First-principles data

Q: What does HSE06 give for Ba on Hf's site next to interstitial Li in monoclinic HfO2 (P21/c) (remark: the host may rearrange around Ba_Hf–Li_i(+1))?
A: The metastable (+/0) level relative to the valence band maximum is 1.43 eV and the metastable (+/0) level's depth below the conduction band minimum is 4.25 eV.

Q: What does HSE06 give for C on Si's site in beta-Si3N4 (P63/m)?
A: The metastable (0/-) level relative to the valence band maximum is 4.32 eV, the metastable (0/-) level's depth below the conduction band minimum is 1.46 eV, the metastable (-/2-) level relative to the valence band maximum is 4.20 eV, the metastable (-/2-) level's depth below the conduction band minimum is 1.58 eV, the metastable (2-/3-) level relative to the valence band maximum is 5.41 eV and the metastable (2-/3-) level's depth below the conduction band minimum is 0.36 eV.

Q: What does r2SCAN give for the yttrium–strontium complex (Y_Hf–Sr_Hf) in hafnium zirconium oxide (HfZrO4) (Pc, No. 7) (ordered alloy)?
A: The metastable (-/2-) level relative to the valence band maximum is 0.66 eV and the metastable (2-/3-) level relative to the valence band maximum is 0.61 eV.

Task: estimate the HSE06 result for Be on Ga's site next to Cd on Ga's site in wurtzite GaN (P63mc) (remark: the host may rearrange around Be_Ga–Cd_Ga(+1)).
Answer: metastable (+/0) level relative to the valence band maximum 0.50 eV and metastable (+/0) level's depth below the conduction band minimum 2.69 eV

Task: estimate the HSE06 result for the yttrium–germanium complex (Y_La–Ge_La) in A-La2O3.
Answer: metastable (+/0) level relative to the valence band maximum 4.12 eV and metastable (+/0) level's depth below the conduction band minimum 1.18 eV

Task: estimate the HSE06 result for Hf on Si's site next to interstitial H in alpha-quartz SiO2 (P3221).
Answer: metastable (+/0) level relative to the valence band maximum 5.70 eV, metastable (+/0) level's depth below the conduction band minimum 2.09 eV, metastable (0/-) level relative to the valence band maximum 4.04 eV and metastable (0/-) level's depth below the conduction band minimum 3.74 eV

Task: estimate the HSE06 result for the vacancy–nitrogen complex (V_Zn–N_Se) in zinc-blende ZnSe (F-43m, No. 216) (remark: N_Se–v_Zn can rearrange into a lower defect).
Answer: metastable (-/2-) level relative to the valence band maximum 0.59 eV and metastable (-/2-) level's depth below the conduction band minimum 1.82 eV

Q: What does r2SCAN give for Ga on Al's site next to Zr on Al's site in alpha-Al2O3 (R-3c)?
A: The metastable (+/0) level relative to the valence band maximum is 5.40 eV and the metastable (0/-) level relative to the valence band maximum is 5.14 eV.

Q: What does r2SCAN give for the hydrogen–aluminum complex (H_i–Al_Si) in HfSiO4 (I41/amd, No. 141)?
A: The metastable (0/-) level relative to the valence band maximum is 5.77 eV and the metastable (-/2-) level relative to the valence band maximum is 3.00 eV.

Q: What does r2SCAN give for the lithium–carbon complex (Li_i–C_O) in beta-Ga2O3 (remark: the host may rearrange around C_O–Li_i(+3))?
A: The metastable (3+/2+) level relative to the valence band maximum is 1.19 eV.

Task: estimate the r2SCAN result for the oxygen–titanium complex (O_i–Ti_Zr) in m-ZrO2.
Answer: metastable (0/-) level relative to the valence band maximum 1.82 eV and metastable (-/2-) level relative to the valence band maximum 1.29 eV

Q: What does HSE06 give for the fluorine–arsenic complex (F_i–As_Si) in diamond cubic Si?
A: The metastable (2+/+) level relative to the valence band maximum is 0.71 eV and the metastable (2+/+) level's depth below the conduction band minimum is 0.43 eV.

Q: What does HSE06 give for the nitrogen–fluorine complex (N_O–F_O) in cubic Sc2O3 (remark: the host may rearrange around F_O–N_O(+5))?
A: The metastable (5+/4+) level relative to the valence band maximum is 1.06 eV and the metastable (5+/4+) level's depth below the conduction band minimum is 4.63 eV.

Q: What does r2SCAN give for Hf on In's site next to a vacancy of O in InGaZnO4 (P2/m) (an ordered alloy)?
A: The metastable (3+/2+) level relative to the valence band maximum is 1.65 eV and the metastable (2+/+) level relative to the valence band maximum is 1.26 eV.

Task: estimate the r2SCAN result for a vacancy on the tellurium sublattice in zinc telluride (ZnTe) (F-43m, No. 216) (remark: v_Te can rearrange into a lower defect).
Answer: metastable (2+/+) level relative to the valence band maximum 1.24 eV and metastable (+/0) level relative to the valence band maximum 0.29 eV

Q: What does HSE06 give for the fluorine–boron complex (F_i–B_Si) in 4H-SiC (remark: B_Si–F_i can rearrange into a lower defect)?
A: The metastable (0/-) level relative to the valence band maximum is 2.76 eV, the metastable (0/-) level's depth below the conduction band minimum is 0.38 eV, the metastable (-/2-) level relative to the valence band maximum is 1.65 eV and the metastable (-/2-) level's depth below the conduction band minimum is 1.49 eV.

Q: What does HSE06 give for Y on Al's site next to interstitial N in wurtzite AlN (P63mc)?
A: The metastable (-/2-) level relative to the valence band maximum is 5.49 eV, the metastable (-/2-) level's depth below the conduction band minimum is 0.11 eV, the metastable (2-/3-) level relative to the valence band maximum is 4.17 eV and the metastable (2-/3-) level's depth below the conduction band minimum is 1.43 eV.

Task: estimate the r2SCAN result for W on In's site next to interstitial O in bixbyite In2O3 (Ia-3).
Answer: metastable (3+/2+) level relative to the valence band maximum 0.32 eV and metastable (2+/+) level relative to the valence band maximum 0.25 eV

Q: What does HSE06 give for O on F's site next to O on F's site in CaF2 (Fm-3m)?
A: The metastable (0/-) level relative to the valence band maximum is 5.45 eV, the metastable (0/-) level's depth below the conduction band minimum is 4.00 eV, the metastable (-/2-) level relative to the valence band maximum is 5.21 eV and the metastable (-/2-) level's depth below the conduction band minimum is 4.24 eV.

Q: What does HSE06 give for a zinc dopant on an yttrium site in cubic Y2O3?
A: The metastable (-/2-) level relative to the valence band maximum is 5.55 eV and the metastable (-/2-) level's depth below the conduction band minimum is 0.11 eV.

Task: estimate the HSE06 result for the nitrogen–aluminum complex (N_B–Al_B) in h-BN (P63/mmc, No. 194).
Answer: metastable (0/-) level relative to the valence band maximum 5.13 eV and metastable (0/-) level's depth below the conduction band minimum 0.43 eV